Calculated properties

Formula  Case  Method  Remark  Isotropic ¹¹B hyperfine coupling a [MHz]  Axial ¹¹B hyperfine coupling b (A∥ = a + 2b) [MHz]
c-BN  carbon–vacancy complex (CN–VB), charge 0, spin 1, about C3v symmetry, nucleus: B with 3 N at 1.55 to 1.59 Å and 1 C at 1.56 Å, 3.04 Å from the atom with the most spin, mean of 3 alike  r²SCAN on HSE06 geometries  in a test radical the isotropic part was over 25% off the all-electron value  2.00  0.55